Relaxed structures from a DFT study of Si on C's site next to Ti on Si's site in SiC (P63mc)

They can include metastable forms and reference structures, such as a clean host or a free molecule. Learned potentials proposed many of the starting structures, and made any amorphous part.

A periodic cell (C199Si200Ti, charge -1, net moment 1 μB), relaxed in r2SCAN:
400
Lattice="15.3893 0 0 -7.6947 13.3275 0 0 0 20.1545" pbc="T T T"
Si 0 0 -0.001
Si 6.156 0.001 -0.001
Si 9.233 0.001 -0.001
Si -1.538 2.667 0
Si 1.538 2.667 0
Si 4.617 2.666 -0.001
Si 7.694 2.666 -0.001
Si 10.771 2.666 0
Si -3.077 5.332 0.002
Si -0.001 5.332 0.001
Si 3.076 5.332 0.002
Si 6.156 5.331 -0.001
Si 9.233 5.33 0
Si -4.616 7.997 0
Si -1.539 7.996 0.001
Si 1.538 7.996 0.001
Si 4.615 7.997 -0.001
Si -6.156 10.662 -0.001
Si -3.078 10.661 0
Si 0 10.66 0.002
Si 3.077 10.661 -0.001
Si 6.155 10.662 -0.001
C 0 0 1.887
C 3.076 -0.001 1.883
C 6.155 0.001 1.888
C 9.234 0 1.888
C 12.313 -0.001 1.883
C -1.538 2.666 1.886
C 1.537 2.666 1.886
C 4.617 2.665 1.888
C 7.694 2.666 1.888
C 10.771 2.665 1.889
C -3.077 5.332 1.889
C -0.001 5.331 1.889
C 3.076 5.332 1.888
C 6.156 5.331 1.888
C 9.232 5.331 1.889
C -4.616 7.998 1.886
C -1.539 7.996 1.889
C 1.538 7.996 1.889
C 4.615 7.998 1.886
C 7.694 7.999 1.883
C -6.156 10.663 1.887
C -3.078 10.661 1.886
C 0 10.66 1.888
C 3.078 10.661 1.886
C 6.156 10.662 1.887
Si 0 1.777 2.518
Si 3.075 1.775 2.514
Si 6.158 1.779 2.523
Si 9.23 1.778 2.523
Si 12.314 1.775 2.514
Si -1.539 4.442 2.52
Si 1.538 4.443 2.52
Si 4.615 4.444 2.517
Si 7.693 4.44 2.523
Si 10.773 4.443 2.519
Si -3.078 7.108 2.52
Si 0 7.108 2.521
Si 3.078 7.109 2.52
Si 6.156 7.112 2.513
Si 9.233 7.111 2.514
Si -4.618 9.774 2.518
Si -1.539 9.773 2.52
Si 1.539 9.773 2.52
Si 4.617 9.774 2.518
Si 7.695 9.775 2.518
Si -6.156 12.439 2.518
Si -3.081 12.438 2.514
Si 0 12.438 2.517
Si 3.081 12.438 2.513
Si 6.156 12.439 2.518
C 0 1.776 4.41
C 3.072 1.773 4.403
C 6.16 1.78 4.42
C 9.232 1.776 4.42
C 12.318 1.773 4.403
C -1.539 4.442 4.414
C 1.538 4.442 4.414
C 4.614 4.444 4.407
C 7.693 4.442 4.42
C 10.773 4.443 4.41
C -3.079 7.108 4.414
C 0 7.108 4.415
C 3.078 7.109 4.414
C 6.156 7.117 4.402
C 9.233 7.116 4.403
C -4.618 9.775 4.41
C -1.54 9.773 4.414
C 1.539 9.774 4.414
C 4.618 9.775 4.41
C 7.695 9.776 4.412
C -6.157 12.439 4.412
C -3.085 12.436 4.403
C 0 12.437 4.407
C 3.085 12.435 4.402
C 6.158 12.438 4.412
Si 0 0 5.038
Si 3.076 -0.001 5.036
Si -1.537 2.663 5.036
Si 1.537 2.664 5.035
Si 4.607 2.662 5.022
Si 10.782 2.66 5.026
Si -0.001 5.331 5.039
Si 3.078 5.331 5.039
Si 6.153 5.343 5.022
Si 9.234 5.342 5.026
Si 12.31 5.33 5.04
Si -4.619 8 5.036
Si -1.54 7.997 5.039
Si 1.539 7.997 5.039
Si 4.618 8 5.035
Si 7.694 8 5.035
Si -6.156 10.663 5.038
Si -3.08 10.662 5.035
Si 0 10.662 5.039
Si 3.081 10.662 5.035
Si 6.156 10.663 5.037
Si -1.547 13.321 5.022
Si 1.548 13.319 5.022
Si 4.619 13.326 5.035
Si 7.701 2.67 5.073
C 0 -0.001 6.925
C 3.077 0 6.925
C -1.532 2.663 6.921
C 1.533 2.663 6.921
C 4.586 2.656 6.895
C 10.806 2.652 6.896
C -3.078 5.331 6.928
C -0.001 5.331 6.926
C 3.076 5.333 6.927
C 6.146 5.361 6.894
C 9.239 5.368 6.896
C -4.616 8.005 6.921
C -1.54 7.996 6.926
C 1.539 7.997 6.926
C 4.616 8.004 6.921
C 7.693 8.001 6.924
C -6.157 10.663 6.925
C -3.083 10.658 6.921
C 0 10.66 6.927
C 3.084 10.658 6.921
C 6.157 10.663 6.925
C -1.563 13.306 6.895
C 1.56 13.305 6.894
C 4.619 13.324 6.924
C 7.713 2.677 6.989
Si 7.688 0.785 7.521
Si 6.062 3.6 7.521
Si 9.33 3.61 7.525
Si 1.539 0.888 7.557
Si 4.621 0.891 7.556
Si 10.774 0.887 7.552
Si 13.851 0.888 7.557
Si 0 3.552 7.556
Si 3.063 3.553 7.56
Si 12.325 3.551 7.562
Si -1.54 6.219 7.559
Si 1.538 6.22 7.559
Si 4.611 6.234 7.56
Si 7.694 6.221 7.552
Si 10.776 6.234 7.562
Si -3.08 8.886 7.556
Si 0 8.884 7.559
Si 3.079 8.886 7.556
Si 6.155 8.887 7.557
Si 9.233 8.887 7.557
Si -1.548 11.538 7.56
Si 1.548 11.539 7.56
Si 4.618 11.549 7.557
Si -4.618 11.551 7.557
Si 7.695 11.551 7.557
Ti 7.651 2.641 9.346
C 9.447 3.677 9.349
C 7.705 0.632 9.365
C 0 3.556 9.449
C 5.939 3.691 9.365
C -3.076 8.884 9.449
C 3.076 8.884 9.449
C 1.537 0.887 9.454
C 4.62 0.891 9.451
C 10.774 0.889 9.451
C 13.855 0.887 9.453
C 3.033 3.553 9.452
C 12.356 3.553 9.453
C -1.535 6.222 9.452
C 1.535 6.222 9.452
C 7.696 6.221 9.451
C 4.596 6.261 9.453
C 10.793 6.259 9.453
C 0 8.88 9.452
C 6.156 8.89 9.453
C 9.234 8.89 9.453
C -4.619 11.55 9.454
C -1.563 11.513 9.452
C 1.564 11.512 9.453
C 4.621 11.549 9.453
C 7.695 11.551 9.454
Si 0.001 -0.001 10.077
Si 3.079 0.001 10.077
Si 12.313 0.001 10.076
Si -1.523 2.666 10.078
Si 1.521 2.666 10.078
Si 4.582 2.679 10.076
Si 10.802 2.682 10.071
Si -3.074 5.333 10.072
Si 0 5.332 10.074
Si 3.074 5.335 10.073
Si 9.262 5.348 10.071
Si 6.129 5.366 10.08
Si -4.609 8.011 10.078
Si -1.539 7.996 10.074
Si 1.539 7.997 10.074
Si 4.608 8.013 10.078
Si 7.696 7.998 10.076
Si -3.086 10.647 10.078
Si 3.088 10.647 10.078
Si -6.157 10.664 10.077
Si 0.001 10.657 10.073
Si 6.158 10.664 10.077
Si -1.545 13.291 10.076
Si 1.555 13.287 10.08
Si 7.687 2.662 11.697
C 0.001 -0.001 11.969
C -1.515 2.665 11.968
C 1.515 2.665 11.968
C 4.537 2.669 11.971
C 10.852 2.668 11.97
C -3.072 5.335 11.966
C 0 5.333 11.965
C 3.072 5.335 11.966
C 6.114 5.402 11.974
C 9.275 5.399 11.97
C -4.606 8.018 11.968
C -1.538 7.996 11.965
C 1.537 7.996 11.965
C 4.606 8.019 11.969
C 7.695 8.008 11.969
C -3.091 10.642 11.968
C 3.091 10.642 11.969
C -6.157 10.663 11.969
C 0 10.655 11.966
C 6.157 10.663 11.969
C -4.625 13.323 11.97
C -1.576 13.257 11.971
C 1.579 13.256 11.974
C 4.626 13.323 11.969
Si 5.996 1.685 12.641
Si 9.391 1.687 12.634
Si 0 1.776 12.601
Si 3.037 1.779 12.598
Si 12.351 1.779 12.597
Si -1.536 4.443 12.594
Si 1.535 4.443 12.594
Si 4.611 4.447 12.601
Si 10.777 4.446 12.599
Si 7.695 4.624 12.634
Si -3.077 7.111 12.594
Si 0 7.108 12.593
Si 3.076 7.112 12.594
Si 6.135 7.144 12.6
Si 9.255 7.142 12.597
Si -4.618 9.774 12.601
Si -1.541 9.77 12.594
Si 1.541 9.771 12.594
Si 4.618 9.775 12.601
Si 7.695 9.779 12.597
Si -6.159 12.437 12.597
Si -3.096 12.403 12.598
Si 0.001 12.432 12.601
Si 3.099 12.403 12.6
Si 6.16 12.437 12.597
C -0.001 1.776 14.498
C 3.066 1.775 14.498
C 6.121 1.757 14.53
C 9.263 1.759 14.524
C 12.322 1.775 14.498
C -1.539 4.442 14.494
C 1.538 4.443 14.494
C 4.617 4.442 14.501
C 10.771 4.442 14.5
C 7.693 4.477 14.524
C -3.078 7.109 14.494
C 0 7.108 14.492
C 3.078 7.109 14.494
C 6.152 7.12 14.499
C 9.237 7.118 14.498
C -4.618 9.774 14.498
C -1.54 9.773 14.494
C 1.54 9.773 14.494
C 4.618 9.775 14.498
C 7.695 9.777 14.495
C -6.158 12.438 14.495
C -3.086 12.43 14.498
C -0.001 12.44 14.501
C 3.086 12.43 14.499
C 6.158 12.438 14.495
Si 0 -0.001 15.117
Si -1.536 2.666 15.119
Si 1.535 2.666 15.119
Si 4.603 2.664 15.131
Si 7.693 2.665 15.078
Si 10.784 2.664 15.128
Si -3.079 5.331 15.115
Si -0.001 5.331 15.114
Si 3.078 5.331 15.116
Si 6.151 5.343 15.128
Si 9.238 5.342 15.128
Si -4.616 7.999 15.119
Si -1.539 7.996 15.114
Si 1.538 7.997 15.114
Si 4.615 8 15.12
Si 7.695 8.001 15.118
Si -6.157 10.663 15.117
Si -3.08 10.659 15.119
Si 0 10.662 15.116
Si 3.08 10.659 15.12
Si 6.156 10.663 15.117
Si -4.62 13.326 15.117
Si -1.548 13.317 15.131
Si 1.546 13.318 15.128
Si 4.62 13.326 15.118
C 0 0 17.007
C 3.077 0 17.008
C 12.312 0 17.008
C -1.538 2.667 17.009
C 1.537 2.667 17.009
C 4.61 2.668 17.017
C 7.694 2.665 16.989
C 10.778 2.668 17.015
C -3.077 5.332 17.008
C -0.001 5.332 17.006
C 3.076 5.332 17.008
C 6.151 5.336 17.016
C 9.238 5.335 17.015
C -4.615 7.997 17.009
C -1.539 7.996 17.006
C 1.538 7.996 17.006
C 4.614 7.997 17.01
C 7.695 7.998 17.008
C -6.156 10.662 17.007
C -3.078 10.66 17.009
C 0 10.66 17.008
C 3.077 10.66 17.01
C 6.156 10.662 17.007
C -1.541 13.321 17.017
C 1.54 13.321 17.016
Si 1.538 0.889 17.636
Si 4.616 0.888 17.639
Si 7.694 0.89 17.632
Si 10.773 0.888 17.638
Si 13.851 0.889 17.636
Si -0.001 3.556 17.637
Si 3.075 3.557 17.641
Si 6.157 3.553 17.632
Si 9.231 3.553 17.631
Si 12.313 3.556 17.641
Si -1.539 6.22 17.635
Si 1.538 6.22 17.636
Si 4.613 6.221 17.641
Si 7.694 6.221 17.638
Si 10.775 6.22 17.641
Si -3.077 8.884 17.637
Si 0 8.884 17.636
Si 3.076 8.884 17.637
Si 6.155 8.885 17.636
Si 9.234 8.885 17.636
Si -1.539 11.547 17.641
Si 1.538 11.548 17.641
Si -4.617 11.55 17.636
Si 4.616 11.55 17.636
Si 7.694 11.551 17.636
C 1.538 0.889 19.531
C 4.616 0.888 19.533
C 7.694 0.89 19.53
C 10.773 0.888 19.533
C 13.851 0.889 19.531
C 0 3.556 19.532
C 3.076 3.556 19.535
C 6.156 3.554 19.53
C 9.232 3.554 19.53
C 12.312 3.555 19.535
C -1.539 6.22 19.532
C 1.538 6.22 19.532
C 4.614 6.22 19.535
C 7.694 6.221 19.533
C 10.774 6.22 19.535
C -3.077 8.884 19.532
C -0.001 8.884 19.532
C 3.076 8.884 19.532
C 6.155 8.885 19.531
C 9.234 8.886 19.531
C -4.617 11.55 19.531
C -1.539 11.549 19.535
C 1.538 11.549 19.535
C 4.616 11.55 19.531
C 7.694 11.551 19.531
Si 3.077 0 20.152
Si 12.312 0 20.152
Si 7.694 7.998 20.152
